compound & symmetry & system & method & result \\
\hline
Pd3AuSn & - & (001) film, about 9 Å thick (on the ordered crystal's own axes), with Sb for the outermost Sn & GGA-PBEsol & electronic density of states near the Fermi level (within about 0.2 eV) 0.499 states/eV per atom \\
LaRh2P2 & P3_221 & neutral point defect Rh_P, simulation box of 30 atoms & HSE & electronic density of states near the Fermi level (within about 0.4 eV) 0.339 states/eV per atom \\
Ge3N4 & I41/amd & Pt substituting for Ge (6-fold site), 1 in 12 & HSE & calculated largest E_g near the Fermi energy 3.164 eV; calculated HOMO-LUMO energy gap ΔE_HL 3.164 eV \\
Mg3HfCo8 & P3m1 & neutral point defect Mg_Co (site 4 of 4), simulation box of 36 atoms & GGA-PBEsol & electronic density of states near the Fermi level (within about 0.4 eV) 1.108 states/eV per atom; spin polarisation in the vicinity of the Fermi level -38.31 %; net spin magnetization integrated over the cell 22.86 μB; maximum spin magnetic moment on a single atom 1.271 μB \\
(010) CaPdCd surface & Pnma & 8.6-Å-thick slab & optB88-vdW & vacuum work function 3.65 eV \\
Ca3Pd4Sn2 & C2/m & point defect Ga_Sn, 1 out of 8 & GGA-PBEsol & substitutional energy 0.16 eV \\
Ta3Ag2 & - & (110) film, about 7 Å thick, with Au for the outermost Ag & HSE & vacuum work function 4.76 eV \\
AuGaS2 & Cc & - & PET-MAD-S 1.6+D3(BJ) (machine-learned potential) & E_form -0.57 eV/atom \\
Nb2Pt2Ag3Pd5 & Cm & - & HSE & E_form -0.35 eV/atom \\
Hf4NiAl & I422 & neutral point defect Al_Ni, simulation box of 24 atoms & GGA-PBEsol & electronic density of states near the Fermi level (within about 0.4 eV) 1.072 states/eV per atom \\
NiCu6Zn & P4/mmm & - & HSEsol & electronic density of states near the Fermi level (within about 0.4 eV) 0.255 states/eV per atom \\
Rh2Co5Ni & R3m & (11-20) surface, 3.8 Å film & GGA-PBEsol & vacuum work function 4.51 eV \\